DFT results

According to r2SCAN+rVV10, the rearranged fluorinated (0001) surface of hexagonal La₂O₃, with F, after uptake of 1.7 HF per nm² (1.20 nm² supercell) (remark: a rebuilt layer, which a real surface needn't reach) has a mean net Bader charge on added F coordinated to 4 La and lying more than 0.6 Å below at least one of them of -0.81 e and an average distance between added F and its bonded La neighbors (4 in all, at least one more than 0.6 Å above it) of 2.550 Å. At the r2SCAN+rVV10 level, F-covered Si(111) at 2.6 F atoms/nm², starting from the clean (2×2) reconstruction with adatoms and rest atoms (1.53 nm² supercell) (remark: a rebuilt layer, which a real surface needn't reach) shows a mean QTAIM (Bader) atomic charge of added F bonded to 1 Si of -0.88 e and a mean bonded F-Si interatomic distance, added F attached to 1 Si of 1.609 Å. According to r2SCAN+rVV10, HBr-covered rutile SnO₂(110) (0.8 HBr/nm², initially bare) (1.29 nm² supercell) (remark: sensitive to the slab's thickness) has a mean QTAIM (Bader) atomic charge of added Br bonded to 1 Sn of -0.53 e and a mean bonded Br-Sn interatomic distance, added Br attached to 1 Sn of 2.548 Å. At the r2SCAN+rVV10 level, initially bare diamond(100), with symmetric dimers (2×1), after adsorbing 15.8 HF per nm² (1.01 nm² supercell) (remark: r2SCAN+rVV10's magnetism here may be an artefact) shows a mean QTAIM (Bader) atomic charge of added F bonded to 1 H of -0.76 e and a mean bonded F-H interatomic distance, added F attached to 1 H of 0.958 Å. At the r2SCAN+rVV10 level, the GaN(0001) surface precovered with 3/4 ML OH and 1/4 ML H₂O atop Ga, with 7.6 HCl per nm² then adsorbed (1.05 nm² supercell) (remark: a rebuilt layer, which a real surface needn't reach; the polar slab has an unscreened field; the starting surface has a lower form) shows a mean QTAIM (Bader) atomic charge of added Cl bonded to 1 Ga of -0.64 e and a mean bonded Cl-Ga interatomic distance, added Cl attached to 1 Ga of 2.227 Å.